Calculated properties

* HfO2 (Pca21), La on Hf's site, charge +2, spin 3/2, about C1 symmetry, nucleus: Hf with 7 O at 2.01 to 2.21 Å, 2.19 Å from the atom with the most spin: DD-PBE0 on HSE06 geometries (remark: a lower, rearranged state exists; the ground state is unsure; the defect's images may have set the spin's place; the electron may be partly the host's own) net spin on the atom (in its Voronoi cell) -0.023 electrons
* 4H-CSi (P63mc, hexagonal), S_C-Mg_Si complex, 4H polytype, charge +1, spin 1/2, on the quasi-cubic site of C and the quasi-cubic site of Si, about C1 symmetry, nucleus: Si with 4 C at 1.85 to 1.90 Å, 1.85 Å from the atom with the most spin: r²SCAN on HSE06 geometries net spin on the atom (in its Voronoi cell) -0.001 electrons